First-principles data

Formula & Space group & Method & Result \\
\hline
FeMn3Hf2 & R-3m & r²SCAN & ΔEf -0.14 eV per atom \\
Ti2Pt2Cu2ZnAl & P-4m2 & r²SCAN & Fermi-level DOS including spin-orbit effects 0.66 per eV per atom; cohesive energy including spin-orbit coupling 4.72 eV per atom \\